First-principles data

| crystal | system | theory | remark | log10 of the site-normalized net reaction rate in s⁻¹ at 150 °C, with competing channels neglected | log10 of the site-normalized net reaction rate in s⁻¹ at 250 °C, with competing channels neglected | log10 of the site-normalized net reaction rate in s⁻¹ at 350 °C, with competing channels neglected |
|---|---|---|---|---|---|---|
| amorphous Si3N4 surface with 4.3 NH2 nm⁻² and 4.3 NH nm⁻² | reaction [C2H3O2]* + Mo(NtBu)2(NMe2)2 → NMe2* + [C2H3O2]Mo(NtBu)2(NMe2) (Mo(NtBu)2(NMe2)2 = bis(tert-butylimido)bis(dimethylamido)molybdenum) at a full inhibitor layer of acetic acid (bound by AcOH + NH2* → C2H3O2* + NH3; 4.3 per nm²), A = 1.16 nm², P = 10 Pa | transition-state theory on optB88-vdW//r2SCAN+rVV10 | not checked against measurements; an unconfirmed saddle; crowded by its periodic images; its edge-sharing tetrahedra may be unusually reactive; one patch of a glass that a learned potential made; other bonds change too; the slab has a lower form; with estimated vibrations | -18.8 | -16.2 | -14.4 |